DFT results

At the PBEsol level, SiC: 4H-SiC with 1 C, 2 N and 1 P added, and 3 Si removed, structure e48ff2 shows an energy referenced to the starting point of -11.81 eV.